{"formula": "Ti2RhNiAg2Al2", "sg": "F222", "xc": "rev-vdW-DF2", "remark": "doubtful: it includes the strain energy of another functional's geometry", "energy relative to the P-4m2 order [meV/atom]": 76.73}
{"formula": "Ga4NPAs2", "sg": "Pmm2, no. 25", "xc": "PET-OMAD-S (machine-learned potential)", "energy relative to the P-4m2 order [meV/atom]": -5.753}
{"formula": "rubidium calcium magnesium antimonide Rb2CaMgSb2", "sg": "I4mm, no. 107", "xc": "N12", "remark": "doubtful: it includes the strain energy of another functional's geometry", "energy relative to the P-4m2 order [meV/atom]": 11.23}
{"formula": "Ti2Rh2Co2ZnAl", "sg": "Pmmm, no. 47", "xc": "MACE-MPA-0 (machine-learned potential)", "energy relative to the P-4m2 order [meV/atom]": 3.037}
{"formula": "NiSiP2", "sg": "R3m, no. 160", "xc": "WC", "remark": "doubtful: it includes the strain energy of another functional's geometry", "energy relative to the P-4m2 order [meV/atom]": 30.70}
{"formula": "ordered In0.75Ga0.25Sb", "sg": "I2_12_12_1, no. 24", "xc": "r²SCAN", "energy relative to the P-4m2 order [meV/atom]": -4.631}
{"formula": "silver gallium telluride AgGaTe2", "sg": "F-43m, no. 216", "xc": "mBEEF", "remark": "doubtful: it includes the strain energy of another functional's geometry", "energy relative to the P-4m2 order [meV/atom]": 77.90}
{"formula": "Ga3BP4", "sg": "I-42m, no. 121", "case": "ordered variant in Fmm2", "xc": "r²SCAN", "energy relative to the P-4m2 order [meV/atom]": -54.96}
{"formula": "Ti2CrCoPt2Al2", "sg": "F222, no. 22", "xc": "TM", "remark": "doubtful: it includes the strain energy of another functional's geometry", "energy relative to the P-4m2 order [meV/atom]": 63.02}
{"formula": "Ta2OsIr2NiZn2", "sg": "C222", "case": "C222 order", "xc": "r²SCAN", "remark": "doubtful: it includes the strain energy of another functional's geometry", "energy relative to the P-4m2 order [meV/atom]": 8.231}
{"formula": "ordered InP0.25As0.25Sb0.5", "sg": "I-42m, no. 121", "xc": "revPBE0", "remark": "doubtful: it includes the strain energy of another functional's geometry", "energy relative to the P-4m2 order [meV/atom]": -6.970}
{"formula": "Mn2IrCo2PdAl2", "sg": "Pmmm", "xc": "optPBE-vdW", "remark": "doubtful: it includes the strain energy of another functional's geometry", "energy relative to the P-4m2 order [meV/atom]": 28.26}
{"formula": "Mg4SSe2Te", "sg": "C2", "xc": "r²SCAN", "energy relative to the P-4m2 order [meV/atom]": -0.998}
{"formula": "cesium barium cadmium arsenide Cs2BaCdAs2", "sg": "Pccm, no. 49", "xc": "HSE06", "energy relative to the P-4m2 order [meV/atom]": -8.063}
{"formula": "Cs3RbSe2", "sg": "Ibam", "xc": "LAK", "remark": "doubtful: it includes the strain energy of another functional's geometry", "energy relative to the P-4m2 order [meV/atom]": -4.362}
{"formula": "Hg4SSe2Te", "sg": "C2", "xc": "r²SCAN", "energy relative to the P-4m2 order [meV/atom]": -1.318}
{"formula": "ordered CdS0.5Se0.25Te0.25", "sg": "Pmm2, no. 25", "xc": "HSE06", "energy relative to the P-4m2 order [meV/atom]": -3.116}
{"formula": "ordered Hg0.5Cd0.5Se0.5Te0.5", "sg": "Pmm2, no. 25", "case": "Pmm2-ordered, unlike-pair fraction 67%", "xc": "Stillinger-Weber (force field)", "energy relative to the P-4m2 order [meV/atom]": -1.566}
{"formula": "copper indium selenide CuInSe2", "sg": "Ima2, no. 46", "case": "ordered variant in Ima2", "xc": "N12-SX", "remark": "doubtful: it includes the strain energy of another functional's geometry", "energy relative to the P-4m2 order [meV/atom]": 32.88}
{"formula": "vanadium nickel silicide VNi2Si3", "sg": "Fmmm, no. 69", "xc": "PBEsol+SOC", "remark": "doubtful: it includes the strain energy of another functional's geometry", "energy relative to the P-4m2 order [meV/atom]": 51.77}